Computed values

| Crystal | Space group | System | Method | Result | observed |
|---|---|---|---|---|---|
| Y5Ge2Te2 | Cmce, no. 64 | - | r2SCAN+rVV10 | density 5.99 g/cm³; energy above competing phases 66 meV/atom; cohesive energy 5.10 eV/atom; states at Fermi level 0.76 per eV per atom | - |
| Mg5CdO6 | C2/m, no. 12 | - | r2SCAN meta-GGA | density 4.56 g/cm³; energy above competing phases 55 meV/atom; cohesive energy 4.85 eV/atom | - |
| rock-salt hafnium nitride | - | - | DFT (PBEsol) | density 14.02 g/cm³; energy above competing phases 19 meV/atom; states at Fermi level 0.30 per eV per atom | density 13840 kg/m³ |
| LiBa2Pd | P63/mmc, no. 194 | - | vdW-DF3-opt2 | density 4.48 g/cm³; energy above competing phases 24 meV/atom; states at Fermi level 1.23 per eV per atom | - |
| Pr3O4Br | Cmcm, no. 63 | - | r2SCAN meta-GGA | density 5.81 g/cm³; energy above competing phases -11 meV/atom | - |
| HfTi2N4 | Cmcm, no. 63 | - | r2SCAN meta-GGA | density 7.62 g/cm³; energy above competing phases 27 meV/atom; cohesive energy 6.72 eV/atom; states at Fermi level 0.06 per eV per atom | - |
| Sc6TeO12 | R-3, no. 148 | - | r2SCAN meta-GGA | density 4.53 g/cm³; energy above competing phases -23 meV/atom; cohesive energy 6.52 eV/atom | - |
| orthorhombic aluminum molybdate | - | - | r2SCAN+U | density 3.42 g/cm³; energy above competing phases -25 meV/atom | - |
| PrAg2Sn2 | I4/mmm, no. 139 | - | r2SCAN+rVV10 | density 8.28 g/cm³; energy above competing phases 26 meV/atom; states at Fermi level 0.21 per eV per atom | - |
| LiRhS2 | P-3m1 | - | r2SCAN meta-GGA | density 4.60 g/cm³; energy above competing phases -13 meV/atom; cohesive energy 4.20 eV/atom | - |
| Sc2SnSb | R-3m, no. 166 | - | r2SCAN meta-GGA | density 5.38 g/cm³; energy above competing phases 123 meV/atom; states at Fermi level 0.45 per eV per atom | - |
| Ca2ZrF8 | I-42m, no. 121 | - | r2SCAN meta-GGA | density 3.54 g/cm³; energy above competing phases 35 meV/atom; cohesive energy 5.68 eV/atom | - |
| rutile-type rhodium dioxide | - | spin polarisation off | r2SCAN meta-GGA | density 7.21 g/cm³; cohesive energy 4.64 eV/atom; states at Fermi level 0.594 per eV per atom | RhO2 (tetragonal, P42/mnm): density 7.2 g/cm³ (298 K) |
| Mo6FeNi3N2 | P21, no. 4 | - | r2SCAN meta-GGA | density 9.49 g/cm³; energy above competing phases 20 meV/atom; cohesive energy 5.40 eV/atom; states at Fermi level 0.59 per eV per atom | - |
| olivine-type CaYGaO4 | - | - | r2SCAN meta-GGA | density 4.43 g/cm³; energy above competing phases -16 meV/atom; cohesive energy 6.02 eV/atom | - |
| Cr2WO6 | Pbcn | - | r2SCAN+U+rVV10 | density 6.85 g/cm³; energy above competing phases 65 meV/atom | Cr2WO6 (P42/mnm): density 6680 kg/m³ |
| CsCu3S3 | Pm-3n | - | r2SCAN meta-GGA | density 5.03 g/cm³; energy above competing phases -18 meV/atom; cohesive energy 3.64 eV/atom; states at Fermi level 0.64 per eV per atom | - |
| Ca11Cu4In9 | Cmmm, no. 65 | - | r2SCAN meta-GGA | density 4.69 g/cm³; energy above competing phases 39 meV/atom; cohesive energy 2.94 eV/atom; states at Fermi level 0.44 per eV per atom | - |
| Ti3InC2 MAX phase | - | - | r2SCAN meta-GGA | density 5.84 g/cm³; energy above competing phases -16 meV/atom; cohesive energy 6.17 eV/atom; states at Fermi level 0.27 per eV per atom | - |
| 4H-BaSrMn2O6 | - | - | r2SCAN+U | density 5.84 g/cm³; energy above competing phases 29 meV/atom | - |
| Hf2ZrSi2 | Cmmm, no. 65 | - | r2SCAN meta-GGA | density 9.20 g/cm³; energy above competing phases 1 meV/atom; cohesive energy 6.43 eV/atom; states at Fermi level 0.68 per eV per atom | - |
| pyrite-type MgTe2 | Pa-3 | - | r2SCAN+rVV10 | density 5.31 g/cm³; energy above competing phases -27 meV/atom; cohesive energy 2.97 eV/atom | - |
| cubic cesium silver indium chloride | - | - | r2SCAN meta-GGA | density 4.00 g/cm³; energy above competing phases -17 meV/atom; cohesive energy 3.13 eV/atom | - |
| ThO2 | Fm-3m | - | r2SCAN meta-GGA | density 9.97 g/cm³; energy above competing phases -367 meV/atom; cohesive energy 8.05 eV/atom | density 10 g/cm³ (face-centred cubic), cohesive energy 8.022 eV per atom (heats of formation) |